Calculated properties

Ag4Pd (Ccce) / PBEsol / E_f: 0.29 eV/atom
dolomite-type BaB₂TiO₆ / WC / calculated Eg: 2.56 eV
trigonal ordered Hg₀.₅Zn₀.₅S (P3m1), ε_biax = +1% in the (11-20) plane / Stillinger-Weber (force field) / cell volume per atom: 22.5 Å3/atom
rhombohedral Zr₃CN (R-3) / PBEsol / cell volume per atom: 14.6 Å3/atom
rhombohedral ordered CdS₀.₆Se₀.₄ (R3m), (11-20) in-plane biaxial strain of -1.5%, no out-of-plane cell relaxation / PBEsol / hole conductivity effective mass (directional harmonic mean): 0.235 mₑ / mean in-plane stress (negative in compression): -2.009 GPa
K3As5O9 (P31m) / LDA (remark: doubtful: it includes the strain energy of another functional's geometry) / E_f: -1.49 eV/atom
tetragonal SnRuSr₂O₆ (I4/m), uniaxial strain ε = +2.4% along [100] / PBE (remark: not the ground state) / c-axis lattice parameter: 8.150 angstrom / volumetric mass density: 6.113 g/cc / mean nearest-neighbour distance: 2.135 angstrom / shortest O nearest-neighbour distance: 1.969 angstrom / largest O–ligand distance in the first coordination shell: 2.106 angstrom / mean transverse strain ε_trans: -0.661 %
tetragonal ZrCe₃O₈ (P4/mmm) / PBE+U (remark: doubtful) / hole conductivity effective mass (directional harmonic mean): 1.496 mₑ
rhombohedral Nb₂Sr₃O₈ (R-3m) / PBEsol / lowest optical phonon frequency at Γ (imaginary shown as negative): -106.7 cm-1
SnSi4C5 (R3m), +2.4% biaxial strain in the (11-20) plane / GFN1-xTB (tight binding) / hole conductivity effective mass (directional harmonic mean): 1.131 mₑ / E(ε) − E(0): 17.68 meV/atom / mean in-plane stress (negative in compression): 9.812 GPa
In2NSb (P3m1) / LDA / near-Fermi-level density of states (DOS, window half-width ≈ 0.2 eV): 0.393 states/eV per atom
MoIrSe₄, atomically thin sheet / LDA / max. atomic spin moment ms: 0.678 Bohr magnetons
cubic InCa (Pm-3m), uniaxial strain ε = +2% along [111] / LAK / near-Fermi-level density of states (DOS, window half-width ≈ 0.2 eV): 0.434 states/eV per atom / average band velocity magnitude at EF: 9.789 10⁵ m/s
monoclinic In₂GaBSb₄ (Pm) / PET-OMat-S (machine-learned potential) / cell volume per atom: 29.9 Å3/atom
trigonal Sc₂Ge₂Se₂S₃ (P3m1), (0001) in-plane biaxial strain of +1%, no out-of-plane cell relaxation / rVV10 / calculated direct gap Eg,dir: 0.951 eV
tetragonal Zn₂SrGe₂ (I4/mmm), pressurized to 1 GPa / MACE-MPA-0 (machine-learned potential) / cell volume per atom: 20.5 Å3/atom